Task: estimate the r2SCAN+rVV10 result for monolayer GeSe in the SnS structure (at +4% strain along the armchair axis with the other axis held, uniform polarization reversal at fixed lattice, s is the path length over all atoms) (remark: not checked against measurements).
Answer: ΔE(s = 0 → 0.22 Å) 80.2 meV per 4-atom cell, ΔE(s = 0 → 0.47 Å) 371.4 meV per 4-atom cell, ΔE(s = 0 → 0.7 Å) 523.9 meV per 4-atom cell, ΔE(s = 0 → 1.04 Å) 318.8 meV per 4-atom cell and ΔE(s = 0 → 1.37 Å) 233.3 meV per 4-atom cell